Interstitial platinum (Pt_i) in 4H-silicon carbide (P63mc, no. 186) (energetically preferred configuration in each charge state) was studied in DFT-HSE06 (remark: not checked against measurements), where its lowest principal value of the elastic dipole tensor for q = +1, EF = E_VBM (positive = expansive) equals 21.3 eV, its median eigenvalue of Pij for q = +1 and EF = Ev (positive = lattice expansion) equals 31.2 eV and its largest eigenvalue of the defect force-dipole tensor at charge +1, with the Fermi level at the valence band edge (positive when the defect expands the lattice) equals 39.1 eV.